Simulation summary

crystal	space group	system	method	remark	result
reaction MoH2Cp2* → MoH2(cyclo[CCHCHCHCH])(Cp)* + H* on Si-terminated tetragonal MoSi2(112) precovered with 4.8 CH3 per nm²	-	surface cell area 1.65 nm²	harmonic transition-state theory on rev-vdW-DF2	this method missed its lab check on clean surfaces' barriers; may be too fast, as any rise to the separated fragments isn't counted	log10 of the forward rate constant in s⁻¹ at 200 °C -3.8; log10 of the forward rate constant in s⁻¹ at 300 °C -1.1; log10 of the forward rate constant in s⁻¹ at 400 °C 0.8; log10 of the reactive sticking coefficient at 300 °C, neglecting site blocking by the layer -14.9
amorphous In-Zn oxide (In:Zn = 1:2)	-	In atom (bonded to 5 O; 2.57 Å from the defect) at interstitial H (charge +1; as a hydroxyl; nearest metals In at 2.5 Å, In at 2.5 Å, In at 2.6 Å, In at 2.7 Å and In at 3.5 Å)	r2SCAN	not checked against measurements; a learned potential made the glass; includes a lasting rearrangement of the glass; without the cell's charged background, about 0.2 eV higher per unit of positive charge; with the core hole its sign may differ	initial-state ΔBE(In 1s) vs. the In mean in the defect-free film 0.21 eV; In 1s binding energy shift without final-state effects, relative to the same atom in the absence of the defect 0.32 eV
hydroxylated wurtzite ZnO(0001), with 5.6 bridging OH per nm²	-	surface O atom (bonded to Zn, and to C of the adsorbate; accepting an H bond from O; 0.6 Å above the adsorbate-free surface's top heavy atom) beside intact adsorbed CO, coverage 0.92 per nm²	r2SCAN+rVV10	the slab has an unscreened polarization field; a bond of the surface opens	length of the O–Zn bond 2.11 Å; substrate–adsorbate bond distance d(O–C) 1.30 Å; H···A contact length of the accepted hydrogen bond (D = O) 1.53 Å
amorphous In-Ga oxide (In:Ga = 3:1)	-	In atom (bonded to 6 O at 2.18 to 2.36 Å), defect-free, quenched sample 8	r2SCAN	such values missed their lab check, which had only other elements; a learned potential made the glass	QCC C_Q for In-115 -134 MHz; quadrupole asymmetry parameter η 0.76
GaAs	-	Cu substitutional on Ga next to an O substitutional on As, charge -1, C3v symmetry, local vibrational mode: the only one, 2-fold degenerate	r2SCAN	-	harmonic frequency 401 1/cm; harmonic vibrational frequency (64-site supercell, single k-point) 407 1/cm; harmonic vibrational frequency with ¹⁸O substituted for ¹⁶O at the defect O atom 380 1/cm
rearranged form of amorphous InGaZnO4 with OH, then modified (added HCl: 6.9 per nm²)	-	recoil ejection of ZnCl2 from the surface, kick along the outward normal to the group ZnCl2 as a whole, which has 2 Zn-Cl bonds to the surface and whose Zn lies 2.13 Å below the highest atom, 1.16 nm² cell at 0 K, one trajectory after a recoil of 2.843 eV	r2SCAN molecular dynamics	may be off, as the trajectory didn't conserve energy well; a learned potential made the glass	pull-back force on ZnCl2 at 343.3 fs 0.00 eV/Å
m-HfO2	-	C substitutional on O next to a La substitutional on Hf, O site, CN = 3 (Hf), d_avg = 2.08 Å, M = 2 μB (q = +1), 1 μB (q = 0), metastable at q = 0	DD-r2SCAN	it has rearranged away from the named sites; one charge is never the lowest (negative U); such barriers missed their lab check, and real ones can be far lower	classical e⁻ capture barrier (CCD curve crossing, q_initial = +1) 1.37 eV; Marcus activation energy for electron capture by the defect in charge state +1 0.68 eV
bulk diffusion of Ag in Ir	-	-	RPBE	the same calculation in r2SCAN missed its lab check	vacancy-mediated migration barrier of substitutional Ag on Ir sites, as an Ag–vacancy pair 2.42 eV
cubic ZnS	-	Zn-site vacancy, M_tot = 1 μ_B at q = +1, M_tot = 0 μ_B at q = 0	DD-r2SCAN	-	generalized coordinate change ΔQ, charge states +1/0 3.43 amu^½ Å; largest atomic displacement between the +1 and 0 charge states 0.28 Å
HfZrO4	Pc	N on O's site next to Sc on Hf's site, polar orthorhombic phase, Hf and Zr in alternate (001) planes, charge +2, on the O site with 2 Hf at 2.04 to 2.13 Å and 1 Zr at 2.17 Å	r2SCAN	such values missed their lab check	initial-state ΔEB(O 1s) w.r.t. perfect crystal (one atom at r = 3.2 Å from defect center, higher-valued of 2 site types at this r) 0.40 eV; initial-state O 1s BE shift vs. pristine bulk (one atom, 3.3 Å from defect center) 0.16 eV; initial-state O 1s BE shift vs. pristine bulk (one atom, 3.4 Å from defect center) 0.34 eV; initial-state O 1s ΔBE referenced to the defect-free host (1 atom, distance to defect center 3.5 Å, algebraic minimum over 2 nonequivalent sites at that distance) 0.26 eV; initial-state ΔEB(O 1s) w.r.t. perfect crystal (one atom at r = 3.5 Å from defect center, higher-valued of 2 site types at this r) 0.50 eV; initial-state O 1s BE shift vs. pristine bulk (one atom, 4.8 Å from defect center) 0.47 eV
amorphous In-Zn oxide (In:Zn = 1:3)	-	Zn atom (bonded to 4 O; 3.75 Å from the defect) at an O vacancy (charge +2; the missing O was bonded to 4 Zn; nearest metals Zn at 1.5 Å, Zn at 1.9 Å, Zn at 2.8 Å, Zn at 2.9 Å and Zn at 3.0 Å)	r2SCAN	such values missed their lab check; a learned potential made the glass; includes a lasting rearrangement of the glass	QCC C_Q for Zn-67 -13.8 MHz; quadrupole asymmetry parameter η 0.54
amorphous oxide with a metal composition of In:Ga:Zn = 2:1:3	-	O atom (bonded to 2 In and 2 Zn; 3.72 Å from the defect) at interstitial H (charge -1; as a hydroxyl; nearest metals Ga at 2.3 Å, In at 2.7 Å, Zn at 2.7 Å, In at 2.9 Å and In at 3.0 Å)	r2SCAN	not checked against measurements; a learned potential made the glass; the structure isn't a minimum in HSE06; it may ionize in a larger cell; metals trap two of the electrons, and in HSE06 such forms are almost never as stable as charge +1; without the cell's charged background, about 0.2 eV higher per unit of positive charge; with the core hole its sign may differ	initial-state ΔBE(O 1s) vs. the O mean in the defect-free film -0.10 eV; O 1s binding energy shift without final-state effects, relative to the same atom in the absence of the defect -0.13 eV
amorphous InZnO_x (In/Zn = 2/1)	-	O atom (bonded to 4 In; 3.56 Å from the defect) at interstitial H (charge +1; as a hydroxyl; nearest metals Zn at 2.4 Å, Zn at 2.5 Å, In at 2.6 Å, Zn at 2.6 Å and Zn at 3.0 Å)	HSE06 on r2SCAN geometries	such values missed their lab check; a learned potential made the glass	C_Q (e²qQ/h) of ¹⁷O 5.05 MHz
tetragonal SrTiO3	I4/mcm	Cd substitutional on Ti, M_tot = 0 μ_B at q = 0, M_tot = 1 μ_B at q = -1	HSE06	one charge is never the lowest (negative U); depends on the cell's size; may include a distortion of the host itself	generalized coordinate change ΔQ, charge states 0/-1 4.08 amu^½ Å; largest atomic displacement between the 0 and -1 charge states 0.60 Å
clean Si(001)-(2×1) surface	-	gain peak (mostly the Sn-H stretch of SnH bonded to three Si) in the infrared difference spectrum (after less before, reacting groups only, field normal to the surface, 20 cm-1 line width) of the step AsH3(g) → AsH2* + H* (at the two atoms of one dimer (bare Si and bare Sn)), cell area 2.4 nm²	r2SCAN+rVV10	the product may have lower forms	harmonic vibrational frequency 1871 1/cm
hydroxylated α-Al2O3(0001), with 15.3 bridging OH per nm²	-	Cl atom (bonded to 2 Al; accepting an H bond from O) of intact adsorbed Al2Cl6, coverage 0.73 per nm²	PBEsol ΔSCF on r2SCAN+rVV10 geometries	not checked against measurements; partly dissociated, with a bond stretched by over 18%	Cl 2p3/2 chemical shift referenced to the chlorine atom bonded to 2 Al in the free Al2Cl6 molecule -4.25 eV
amorphous oxide with a metal composition of In:Ga:Zn = 5:1:3	-	O atom (neighbours Ga at 1.83 Å (which has 4 O), In at 2.08 Å (6 O), In at 2.14 Å (5 O), In at 2.34 Å (6 O); 2.61 Å from the defect) at interstitial H (charge -1; as H on metal; nearest metals In at 2.0 Å, In at 2.0 Å, Zn at 2.6 Å, Zn at 3.0 Å and Ga at 3.2 Å)	LAK on r2SCAN geometries	such values missed their lab check; a learned potential made the glass; usually not the lowest form at this charge; the sign means little, as η is near 1	C_Q (e²qQ/h) of ¹⁷O -2.76 MHz; quadrupole asymmetry parameter η 0.94
MgZnSe2	P-4m2	P substitutional on Mg, ordered phase of the alloy	r2SCAN+rVV10 with HSE06 band edges	an unsure finite-size correction; a charge may not be stable; the host's gap may be too narrow	trap level Et − Ev (3+/2+) 0.43 eV; trap depth Ec − Et (3+/2+) 2.51 eV
clean CuO(111)	-	reaction CuCl2(NH3)* + NH3(g) → CuCl2(NH3)2* at a top Cu atom (originally bonded to 3 O), 1.39 nm² surface cell	r2SCAN+rVV10	not checked against measurements; a state may be metastable; an electron also moves, which the equation doesn't show; another spin state is close in energy; r2SCAN+rVV10 distorts this crystal's cell	ΔE_rxn for the ligand-uptake step -0.71 eV
low-cristobalite SiO2(101) carrying 4.9 single (Q³) SiOH groups per 100 Å²	-	reaction Mg-O-H* + GaMe3 → Mg-O-GaMe2* + CH4 (next cycle's ligand exchange; following O-H* + MgCp2 → O-Mg(C5H5)* + CpH and then O-Mg(C5H5)* + H2O → O-Mg(OH)* + CpH; the grafted Mg is bonded to two O and one OH of the surface), 1.63 nm² supercell	HSE06-D3(BJ)//r2SCAN+rVV10	the starting surface has a lower form	computed thin-slab Eg including surface states prior to reaction 6.67 eV; E_HOMO (slab, vs. vacuum, before reaction) -8.13 eV; E_LUMO − E_vac of the slab before reaction -1.46 eV; computed gap between the highest occupied and lowest unoccupied levels of the thin slab at the transition state (surface states included) 5.17 eV; computed energy gap of the reacted thin slab including surface states once any gaseous product has left 5.56 eV; vacuum-referenced highest occupied level of the reacted slab once any volatile product has desorbed -6.97 eV
TaN(001)–amorphous SiO2–TaN(001) junction with O added at an areal density of 4.0 nm⁻²	-	Si atom (bonded to 3 O at 1.65 to 1.70 Å and 1 Si at 2.41 Å; 1.2 Å from the defect's centre; 5.1 Å into the amorphous SiO2 from the electrode's outer plane) at an O vacancy (3.9 Å into the amorphous SiO2 from the electrode's outer plane) in a stack	LAK ΔSCF on r2SCAN geometries	atoms' shifts narrowly missed their lab check; one small model of the interface; the shift's zero is unsure by a few tenths of an eV; the frozen core made Si's shifts 12% too large in test molecules	Si 2p core-level shift (CLS) referenced to the average binding energy 3 to 5.5 Å from the metal in amorphous SiO2 with the defect absent -1.18 eV
amorphous oxide with a metal composition of In:Ga:Zn = 3:2:1	-	O atom (bonded to 3 In and 1 Ga at 1.85 to 2.35 Å), melt-quench model no. 5, without defects	r2SCAN	such values missed their lab check; a learned potential made the glass	C_Q (e²qQ/h) of ¹⁷O -2.72 MHz; quadrupole asymmetry parameter η 0.69
intermediate in the aqueous oxidation of the Si-Si bond of Si(OH)F-Si on an edge of a ten-atom cage cut from silicon and capped with H, as on a (100) face (a cluster model of silicon) by H2SO5	-	3 further explicit waters, etchant at 1 mol/L, its parts already together, multistep oxidation; at this point: adduct	B3LYP-D4/C-PCM	-	silicon–silicon separation along the bond to the leaving group 2.377 Å
Nb2N	P-31m	vacancy-mediated La diffusion, substituting for Nb, as a complex with a vacant Nb site	RPBE on r2SCAN geometries	not checked against measurements	impurity–vacancy binding energy (positive if attractive) 0.96 eV
the reaction CH3CHCHC(CH3)O* → CH3CCHC(CH3)O* + H* on Al/Ru-terminated RuAl(110)	-	-	r2SCAN+rVV10//rev-vdW-DF2	not checked against measurements; the slab's lower magnetic state isn't used	ΔE of reaction with adsorbates at infinite separation -0.20 eV
reaction Mo(PhEt)2* → Mo(PhEt)* + PhEt* on Mo(110) precovered with 1.1 PhEt per nm²	-	1.75 nm² cell, PhEt: ethylbenzene	rev-vdW-DF2	this method missed its lab check on clean surfaces' barriers; any barrier to entering the layer is left out; only an estimate, as no saddle converged	apparent activation energy relative to the gas-phase reactant -0.71 eV
AlN:In,Gd (12.5 and 12.5 cat%, respectively), layered hexagonal structure with the layers fixed flat	-	fully relaxed, single Al36In6Gd6N48 SQS	HSE06 on r2SCAN+rVV10 geometries	not checked against measurements	E − Ewz 272.4 meV per formula unit
amorphous Ga2O3	-	O atom (bonded to 3 Ga; 3.33 Å from the defect) at interstitial H (charge -1; as a hydroxyl; nearest metals Ga at 2.4 Å, Ga at 2.5 Å, Ga at 2.6 Å, Ga at 2.6 Å and Ga at 2.9 Å)	r2SCAN	not checked against measurements; a learned potential made the glass; metals trap two of the electrons; includes a lasting rearrangement of the glass; without the cell's charged background, about 0.2 eV higher per unit of positive charge; with the core hole its sign may differ	initial-state ΔBE(O 1s) vs. the O mean in the defect-free film 0.41 eV; O 1s binding energy shift without final-state effects, relative to the same atom in the absence of the defect -0.01 eV
Ru(0001) with hcp-site O at one-quarter-monolayer coverage in a (2×2) arrangement	-	band of the C-C stretch of CH bonded to two C and Ru (the 3rd highest in wavenumber of 3 such; 3 modes per cell) at the reacting site after the step RuCp2 → C10H9Ru* + H* (RuCp2 dissociates at a C-H bond of a ring), cell area 1.0 nm²	r2SCAN+rVV10	not checked against measurements; the product may have lower forms	per-cell infrared absorption intensity for light polarized normal to the surface 5.4 km/mol
product complex for the gas-phase abstraction reaction MoCl5 + GeH3 → MoCl4 + GeH3Cl	-	triplet electronic state	r2SCAN-D4//ωB97X-D3(BJ)	not checked against measurements	enthalpy at 298 K with respect to the infinitely separated reactants -221.9 kJ mol⁻¹
Si2N2O	Cmc21	vanadium substitutional on Si, M_tot = 1 μ_B at q = 0, M_tot = 2 μ_B at q = -1	DD-r2SCAN	such values missed their lab check	structural relaxation energy of the q = 0 state from the atomic positions of the q = -1 state 1.02 eV; Huang–Rhys factor in charge state 0, starting from the geometry of charge state -1 16; ħΩ (charge 0, 0/-1 configuration coordinate) 56 meV; structural relaxation energy of the q = -1 state from the atomic positions of the q = 0 state 1.02 eV; Huang–Rhys factor in charge state -1, starting from the geometry of charge state 0 16; ħΩ (charge -1, 0/-1 configuration coordinate) 54 meV
aqueous cleavage of the Si-N bond of SiCl(OH)2-NHSiH3 (a cluster model of nitride with leftover Cl) by F⁻	-	associative attack at 1 molar etchant, with 3 more water molecules included explicitly	ωB97M-V/SMD//B3LYP-D4	this method missed its lab check	Eel(INT1, adduct) − Eel(separated reactants) -96.8 kJ mol⁻¹; electronic energy of the second transition state (hydrogen transfer) with respect to the isolated reactants -18.4 kJ mol⁻¹; electronic energy ΔE of intermediate 2 (adduct) referenced to the free reactants -29.8 kJ mol⁻¹; E_elec(TS3, Si–N cleavage) − ΣE_elec(isolated reactants) -13.6 kJ mol⁻¹